Computed values

At the Boltzmann equation in the hybrid HSE06 level, CsNiO₂ (#12) (temperature: 300) (remark: without scattering by spins) shows a HSE06-BTE ⟨κ_l⟩ at 300 K of 3.65 W/m-K, a lattice contribution to the thermal conductivity at 300 K, minimized over direction (Boltzmann equation, HSE06 hybrid functional) of 0.70 W/m-K and a max/min LTC anisotropy at 300 K (DFT-HSE06 + BTE) of 13.59.
At the Boltzmann equation in the hybrid HSE06 level, Sc₂O₃ (#167) (temperature: 300) shows a HSE06-BTE ⟨κ_l⟩ at 300 K of 15.78 W/m-K, a lattice contribution to the thermal conductivity at 300 K, minimized over direction (Boltzmann equation, HSE06 hybrid functional) of 15.77 W/m-K, a max/min LTC anisotropy at 300 K (DFT-HSE06 + BTE) of 1.00, an average phonon broadening relative to mode frequency at 300 K from the BTE with the HSE06 hybrid functional of 1.39 % and a relative weight of the Wigner coherence term in κ_lat at 300 K (BTE with the HSE06 hybrid functional) of 3.12 %. In the lab, Sc2O3 (Ia-3) shows a thermal conductivity of 18 W/(m K) (single crystal, undoped).